Calculated properties

| Formula | System | Theory | Remark | Ir 4f7/2 BE (vs. E_F, one-point calibration to experiment) [eV] | Ir 4f7/2 chemical shift referenced to the substrate's own Ir 4f7/2 line [eV] |
|---|---|---|---|---|---|
| Ir(111), with a quarter layer of O in fcc hollows (2×2) | surface Ir atom (bonded to 9 Ir, and to Ru of the adsorbate; 1.2 Å below the adsorbate-free surface's top heavy atom; one of 2 alike) beside the adsorbed product of the step Ru(EtCp)2 → Ru(EtCp)* + EtCp*, coverage 0.98 per nm² | PBEsol ΔSCF on r2SCAN+rVV10 geometries | its lab check passed, but had no case like this; the product may have lower forms | 60.34 | -0.47 |